DFT results

an O vacancy in amorphous InGaZnO4 of low density (5.53 g/cm³), 168-atom sample no. 6, Fermi level at the conduction band minimum, against ½O2
functional: HSE06 (relaxed in HSE06)
remark: a learned potential made the glass; not checked against measurements
formation energy at the most stable site in charge state 0: 2.22 eV